DFT results

## Li₃AgCl₄ in Pmn2₁
r²SCAN results
m_e*[100]: 0.50 mₑ
m_e* along c: 0.51 mₑ
electron effective mass along the b axis: 0.56 mₑ

## wurtzite CoO in P63mc
r2SCAN+U results
conduction-band effective mass parallel to the ab plane: 0.39 mₑ
m_e* along c: 0.38 mₑ